[rVV10] VSn2S5Se in Cm: unit cell dimension a = 13.28 Å, cell length b = 3.648 Å, cell length c = 8.720 Å, density = 4.265 g/cm3, average distance from each atom to its closest neighbor = 2.497 Å, β (conventional cell) = 103.4 degrees
[HSE06 hybrid DFT] CaPS3, C incorporated on the P sublattice (C_P) in a sheet, on 1 of 6 sublattice sites (remark: doubtful: the cell's symmetry or starting geometry may have kept it from a lower structure): electron affinity χ = 6.32 eV
[DFT (PBEsol)] AlSiO3 in P-31m: elastic stiffness constant C33 = 241.8 GPa, elastic stiffness constant C44 = 59.02 GPa, highest zone-center phonon frequency of the computed cell = 909.5 cm^-1, Poisson's ratio (Voigt–Reuss–Hill average) = 0.262, aggregate compressional wave velocity VP = 9.363 km s⁻¹, vt (polycrystal) = 5.317 km s⁻¹
[r2SCAN+SOC] Pd8Au2Te in C2/m, (100) surface, 6.9 Å film (remark: doubtful: it includes the strain energy of another functional's geometry): specific surface energy = 1.62 J/m²
[r2SCAN meta-GGA] FePd3Au(001) slab in C2/c, 9.0 Å thick: electronic DOS in a window of about ±0.2 eV centered on the Fermi energy = 0.613 states/eV per atom, spin polarisation near the Fermi level = -56.36 %, largest on-site spin moment = 3.606 Bohr magnetons
[DFT (PBEsol)] ThNp3O4Se4 in I4mm: formation energy per atom = -2.31 eV/atom
[r2SCAN meta-GGA] CdSn4Se5 in I4/mmm, (001) surface, 14.7 Å film: electronic DOS in a window of about ±0.2 eV centered on the Fermi energy = 0.110 states/eV per atom
[DFT (PBEsol)] AuNi3Sn3 in Cm, (010) surface, 10.0 Å film: E_vac − EF = 4.60 eV
[DFT-LDA] V4W5 in I4/mmm (remark: doubtful: it includes the strain energy of another functional's geometry): formation energy per atom = -0.07 eV/atom
[r2SCAN meta-GGA] KSrNb2O6F in Immm, Hf incorporated on the Nb sublattice (Hf_Nb), on 1 of 8 sublattice sites: unit cell dimension a = 3.869 Å, cell length b = 7.700 Å, cell length c = 22.58 Å, average nearest-neighbor distance at the 5-coordinate dopant site = 2.028 Å, change in average atomic volume = 1.188 %
[DFT (PBEsol)] ZrCu7Al5 in C2, neutral Al-site vacancy (V_Al) (next to 6 Al, 7 Cu and 1 Zr), 26 atoms per supercell, pure elements as reference: formation enthalpy = 2.31 eV
[r2SCAN meta-GGA] Sc4ZrPd5(110) slab in P4/mmm, 9.1 Å thick: average distance from each atom to its closest neighbor = 2.744 Å, geometric slab thickness excluding atomic radii = 7.078 Å, shortest interatomic contact = 2.667 Å
[MS0] BaCaCdPAs in Cmc21: reciprocal of the direction-averaged inverse hole effective mass = 0.351 m0
[DFT (PBEsol)] Ba4Hf3TiO12 in Amm2, neutral O vacancy (site 1 of 5), 40-atom cell, from the pure elements: formation enthalpy = 6.44 eV
[DFT (PBEsol)] Mg2HfZn3, film with its surfaces parallel to the (101) planes, approximately 12 Å thick, {310} in cubic notation, with indium replacing the outermost magnesium: electronic DOS in a window of about ±0.2 eV centered on the Fermi energy = 0.541 states/eV per atom
[PET-MAD-S 1.6 (machine-learned potential)] ordered Ge0.375Si0.625 in I-42m, N incorporated on the Ge sublattice (N_Ge) (site 1 of 2), on 1 of 12 sublattice sites: substitutional energy = 1.59 eV